DFT results

DD-PBE0 on HSE06 geometries run on diamond cubic silicon [Fd-3m], (Ag_{Si} + H_{i}) complex, charge 0, spin 1, about C3v symmetry, nucleus: Si with 4 Si at 2.35 to 2.36 Å, 5.8 Å from the atom with the most spin, mean of 6 alike (remark: not fully relaxed; the isotropic part lacks core polarization) finished: isotropic HFCC of ²⁹Si = -3.92 MHz, b(²⁹Si) (A∥ = a + 2b) = -1.07 MHz
DD-PBE0 on HSE06 geometries run on zinc-blende Si0.5Ge0.5, (Sn_{Ge} + V_{Si}) complex, an ordered alloy, charge +1, spin 1/2, about Cs symmetry, nucleus: Si with 3 Ge at 2.39 to 2.44 Å and 1 Sn at 2.71 Å, 4.37 Å from the atom with the most spin, mean of 2 alike (remark: sensitive to the k-mesh; rough, as it's sensitive to the k-mesh; the isotropic part lacks core polarization) finished: isotropic HFCC of ²⁹Si = -6.65 MHz, b(²⁹Si) (A∥ = a + 2b) = -1.82 MHz
HSE06 hybrid DFT run on 4H-SiC [P63mc], Mg on Si's site next to Si on C's site, 4H polytype, charge +3, spin 1/2, on the quasi-cubic site of C and the quasi-cubic site of Si, about Cs symmetry, nucleus: Si with 4 C at 1.86 to 1.89 Å, 2.86 Å from the atom with the most spin, mean of 3 alike (remark: the isotropic part lacks core polarization) finished: isotropic HFCC of ²⁹Si = -21.0 MHz, b(²⁹Si) (A∥ = a + 2b) = -2.04 MHz
r2SCAN on HSE06 geometries run on β-Si3N4 [P63/m], C on Si's site next to Mg on Si's site, charge -1, spin 1/2, about C1 symmetry, nucleus: Si with 4 N at 1.70 to 1.74 Å, 1.7 Å from the atom with the most spin (remark: the isotropic part lacks core polarization) finished: isotropic HFCC of ²⁹Si = 27.9 MHz, b(²⁹Si) (A∥ = a + 2b) = -0.81 MHz